formula & symmetry & theory & result \\
\hline
C36 Laves phase ScFe₂ & - & r2SCAN & per-axis rms displacement of Sc atoms from equilibrium at 0 K 0.044 angstrom; per-axis rms displacement of Fe atoms from equilibrium at 0 K 0.041 angstrom \\
Bi1 Cu1 O1 Se1 & P4/nmm, no. 129 & r2SCAN & per-axis rms displacement of Bi atoms from equilibrium at 0 K 0.035 angstrom; per-axis rms displacement of Cu atoms from equilibrium at 0 K 0.058 angstrom; per-axis rms displacement of O atoms from equilibrium at 0 K 0.058 angstrom; per-axis rms displacement of Se atoms from equilibrium at 0 K 0.044 angstrom \\